Computed values

Ba2InPO6 [Fm-3m], under biaxial strain of +1.5% in the (001) plane by DFT-PBEsol => computed smallest direct gap 0.407 eV
Ag6AsPS8 [Pm], -2.4% axial strain in the [100] direction by DFT-HSE06 => lattice constant a 6.468 Å, lattice constant b 7.876 Å, lattice constant c 7.010 Å, density 4.694 g/cm³, mean distance to the nearest neighbour 2.276 Å, shortest distance from S to its first shell of neighbours 2.046 Å
Ca-La-Zn compound CaLa2Zn [P4/mmm], under biaxial strain of +0.8% in the (100) plane by MS-PBEl => volume 34 Å³/atom
In2SbTe [P4/mmm] by TM => resistivity times mean free path, ρλ (in the basal plane) 15.46 10⁻¹⁶ Ω m², resistivity times mean free path, ρλ (along c) 17.28 10⁻¹⁶ Ω m²
RbKCd2As2 (rubidium potassium cadmium arsenide) [P4mm] by PET-OMAD-S (machine-learned potential) => formation energy -0.4 eV/atom
Mg-Hf-Zr compound Mg3Hf4Zr2 [P-1], pressure: 1 GPa by HISS => volume 23 Å³/atom
Sr2HfZrP4 [P2/m] by MACE-MPA-0 (machine-learned potential) => bulk modulus 80 GPa
Mg4MnSe2Te3 [Imm2] by DFT-r2SCAN (remark: not the ground state; without LO-TO splitting) => highest zone-center phonon frequency 303 cm-1
Y2Co2CSi2 [C2/m], pressure: 1.5 GPa by DFT-r2SCAN (remark: without LO-TO splitting) => highest zone-center phonon frequency 879 cm-1
CuAu2BiSe4 (copper gold bismuth selenide) [I-42m] by DFT-HSE06 => computed band gap 0.0 eV
Ir2PdGa3 [P4/mmm] by PET-OMat-S (machine-learned potential) => elastic constant C44 53.49 GPa, Poisson's ratio (Hill average) 0.362, longitudinal speed of sound in a polycrystal 4.323 km/s, transverse speed of sound in a polycrystal 2.009 km/s, elastic Debye temperature 275.6 K
LaCuP [P63/mmc] by SevenNet-0 (machine-learned potential) => bulk modulus 83 GPa
La3AsPSe [C2/c] by DFT-r2SCAN => density of states within about 0.4 eV of the Fermi level 0.337 states/eV per atom, highest zone-centre vibration of the computed cell 243.2 cm⁻¹, energy of mixing from La3As2Se and La3P2Se in the Immm structure 1.608 meV/atom
Mg3ZnSeTe3 [Cm] by r2SCAN+rVV10+SOC (remark: doubtful: it includes the strain energy of another functional's geometry) => formation energy -1.0 eV/atom
Mo-Cu compound MoCu [Amm2] by DFT-r2SCAN => formation energy 0.3 eV/atom
HgGa4P4Se [R3m], at the lattice parameters of HgGa4As4Se by HSEsol+SOC => computed smallest direct gap 0.843 eV
B2 PdAl [Pm-3m], -1.2% biaxial strain in the (001) plane by DFT-r2SCAN (remark: doubtful: the k-mesh, or the interpolation on it, may be too coarse) => volume 14 Å³/atom
Sr7CaAs4 (strontium calcium arsenide) [C2/m] by DFT-HSE06 => volume 33 Å³/atom
CsAg2Cl2I [P21/m] by DFT-r2SCAN => mean electron effective mass 0.48 m_e
HfTaCN [Pmma] by DFT-r2SCAN => density 14.00 g/cm³, mean distance to the nearest neighbour 2.203 Å, lattice constant a 5.410 Å, lattice constant b 3.144 Å, lattice constant c 5.375 Å, mean distance from the Ta site to its 6 nearest neighbours 2.255 Å
wurtzite aluminum monophosphide, under biaxial strain of +1% in the (0001) plane by PET-OMat-S (machine-learned potential) => volume 21 Å³/atom
Cu-Al compound Cu3Al5 [Pmm2] by DFT-PBEsol => density of states within about 0.2 eV of the Fermi level 0.337 states/eV per atom
Mg4ZnGa [P4/mmm] by rev-vdW-DF2 => volume 20 Å³/atom
Sn3S5Se [P31m], under biaxial strain of +0.75% in the (0001) plane by PET-OMAD-S+D3(BJ) (machine-learned potential) (remark: without LO-TO splitting) => highest zone-center phonon frequency 320 cm-1
Ba3GaO (barium gallium oxide) [Pm-3m], at the lattice parameters of Ca3GaO by OFR2 => density of states within about 0.2 eV of the Fermi level 0.756 states/eV per atom
NaBeSb [P-6m2] by DFT-r2SCAN => hole mass (harmonic mean over directions) 0.411 m_e
Ti-V-W compound TiVW [P3m1] by MACE-MPA-0 (machine-learned potential) (remark: without LO-TO splitting) => highest zone-center phonon frequency 221 cm-1
K3CuO2 (potassium copper oxide) [Ibam] by DFT-PBEsol (remark: doubtful) => hole mass (harmonic mean over directions) 7.635 m_e
Rb2TaMnF6 (rubidium tantalum manganese fluoride) [Fm-3m] by DFT-HSE06 => formation energy -2.5 eV/atom
BaSrAlGe (barium strontium aluminum germanide) [Amm2] by HSE12s (remark: without LO-TO splitting) => highest zone-center phonon frequency 261 cm-1
La3YO4F4 [I4mm] by SCAN+rVV10 => mean electron effective mass 1.99 m_e
In5GaP4Sb2 [C222], +0.5% uniaxial strain along [010] by SG4 (remark: without LO-TO splitting) => highest zone-center phonon frequency 322 cm-1